We ran r2SCAN+rVV10 on CsSrAcBr6 (P-31c) and found that its quadrupole coupling size (Sr) is 1.25 MHz, its highest NQR line (Sr) is 0.208 MHz, its field gradient Vzz (Ac) is 1.30 ×10²¹ V/m², its field gradient's asymmetry (Ac) is 0.00, its field gradient Vzz (Br) is -4.50 ×10²¹ V/m² and its field gradient's asymmetry (Br) is 0.63.

When BaMnF6 (R-3) is calculated with r2SCAN+U, the quadrupole coupling size (Mn) is 2.63 MHz, the highest NQR line (Mn) is 0.790 MHz, the field gradient Vzz (F) is 12.7 ×10²¹ V/m² and the field gradient's asymmetry (F) is 0.16.

We ran r2SCAN on Ca8PdCu2 (Cm) and found that its quadrupole coupling size (Cu) is 17.9 MHz and its highest NQR line (Cu) is 9.48 MHz.

When Fe4CoGa2 (R-3m) is calculated with r2SCAN, the quadrupole coupling size (Ga) is 6.60 MHz and the highest NQR line (Ga) is 3.30 MHz.